DFT results

Calculations on Ga4TeS3 in P3m1 (-2.25% biaxial strain in the (0001) plane, other dimensions held) with HSE06+D3(BJ) yield a computed minimum vertical band gap of 1.061 eV, an average in-plane stress (tensile positive) of -3.971 GPa and a total energy per atom referenced to zero strain of 10.70 meV atom⁻¹.
With DFT-HSE06, we obtain for thallium bismuth disulfide in #166 a computed minimum vertical band gap of 0.917 eV. As measured, it has a band gap of 0.4 eV.